Calculated properties

Within PBE0-D3(BJ)//ωB97X-D3(BJ), gaseous RuCl3⁺ (triplet, cation of: ruthenium trichloride) is found to have a quintet-state electronic energy with respect to the triplet state of 0.07 eV.
Within r2SCAN-D4//ωB97X-D3(BJ), gaseous ZrCp⁻ (triplet, anion of: (cyclopentadienyl)zirconium) is found to have a quintet-state electronic energy with respect to the triplet state of 0.12 eV.
gaseous RuMeCl2⁻ (triplet, anion of: dichloro(methyl)ruthenium) was studied in r2SCAN-D4//ωB97X-D3(BJ), where its quintet-state electronic energy with respect to the triplet state equals 0.44 eV.